* holmium-doped HfO2, monoclinic P21/c polymorph, 18.8% cation-site substitution, 4.69% of O sites vacant as compensation, fully relaxed, single Hf26Ho6O61 SQS: HSE tr(ε^S)/3 (static, relative) 16.5, smallest principal component of the clamped static dielectric tensor 14.8, ε2^S (static, ε1^S ≤ ε2^S ≤ ε3^S, principal values) 16.9, highest principal static relative permittivity at constant strain 17.8
* tetragonal (P42/nmc) Hf0.5Zr0.5O2 with C on 3.12% of the anion sites and compensating vacancies on 3.12% of the O sites, stress-free, one quasi-random Hf16Zr16C2O60 cell: HSE (remark: the same calculation in r2SCAN+rVV10 missed its lab check; the tetragonal cell is distorted, and is tetragonal only on average) tr(ε^S)/3 (static, relative) 42.1, smallest principal component of the clamped static dielectric tensor 21.0, ε2^S (static, ε1^S ≤ ε2^S ≤ ε3^S, principal values) 38.6, highest principal static relative permittivity at constant strain 66.7
* tetragonal (P42/nmc) Hf0.5Zr0.5O2:Tm with Tm at a cation-site fraction of 6.25% and compensating V_O at an O-site fraction of 1.56%, fully relaxed, single Hf15Zr15Tm2O63 SQS: DFT-LDA (remark: the same calculation in r2SCAN+rVV10 missed its lab check) tr(ε^S)/3 (static, relative) 38.6, smallest principal component of the clamped static dielectric tensor 22.5, ε2^S (static, ε1^S ≤ ε2^S ≤ ε3^S, principal values) 44.1, highest principal static relative permittivity at constant strain 49.1
* (Y, W) co-doped monoclinic HfO2 (P21/c) with 12.5% Y and 6.25% W on the cation sites, fully relaxed, single Hf26Y4W2O64 SQS: GGA-PBEsol tr(ε^S)/3 (static, relative) 19.6, smallest principal component of the clamped static dielectric tensor 15.7, ε2^S (static, ε1^S ≤ ε2^S ≤ ε3^S, principal values) 20.4, highest principal static relative permittivity at constant strain 22.5
* monoclinic (P21/c) Hf0.5Zr0.5O2 with La on 12.5% of the cation sites and Mo on 6.25% of the cation sites, stress-free, one quasi-random Hf13Zr13La4Mo2O64 cell: DFT-LDA (remark: the monoclinic phase is strongly distorted) tr(ε^S)/3 (static, relative) 26.5, smallest principal component of the clamped static dielectric tensor 19.6, ε2^S (static, ε1^S ≤ ε2^S ≤ ε3^S, principal values) 28.5, highest principal static relative permittivity at constant strain 31.3
* perovskite BaZrO3 with 2 La for Ba and 1 Ba vacancy in 8 formula units, lowest arrangement found, stress-free, space group Pm, pseudocubic axes a ≤ b ≤ c, single domain at 0 K and fixed strain: r2SCAN+rVV10 with PBEsol's Born charges and ε∞ (remark: this method missed its lab check; a very soft mode makes the permittivity uncertain along one axis; the cell is polar, so this may be a frozen ferroelectric's response) directionally averaged static relative permittivity εr 44.5, a-axis static dielectric constant 35.7, εb(0) 61.1, εc(0) 36.7
* perovskite-phase CaTiO3 with La occupying 4 of the Ca sites and Sc occupying 4 of the Ti sites in 8 formula units, 1 SQS cell, unstressed, sp. gr. P1, apc ≤ bpc ≤ cpc, monodomain, 0 K, const. strain: r2SCAN+rVV10 with PBEsol's Born charges and ε∞ (remark: this method missed its lab check; the perovskite cell's tilts and polarity may come from its cation order; functionals disagree over twofold along one direction; the cell is polar, so this may be a frozen ferroelectric's response; r2SCAN+rVV10 overestimates undoped CaTiO3's permittivity) directionally averaged static relative permittivity εr 89.7, a-axis static dielectric constant 66.9, εb(0) 43.8, εc(0) 158
* rutile TiO2 with 4 Zn for Ti and 8 Ta for Ti in 12 formula units, lowest arrangement found, stress-free, space group P42/mnm, the ideal rutile cell's axes a ≤ b, single domain at 0 K and fixed strain: r2SCAN+rVV10 with PBEsol's Born charges and ε∞ (remark: this method missed its lab check; its force constants are noisier than usual; undoped rutile TiO2 comes out much too soft) directionally averaged static relative permittivity εr 36.9, a-axis static dielectric constant 38.3, εb(0) 38.3, εc(0) 34.1